crystal; case; method; remark; lowest segregation energy relative to the same kind of site in bulk RuAl (negative if bound) [eV]
substitutional Sn on the Ru site at the Σ5(310)[001] symmetric tilt grain boundary of CsCl-type RuAl; 1.18 solute atoms/nm²; DFT-r2SCAN; not checked against measurements; -0.97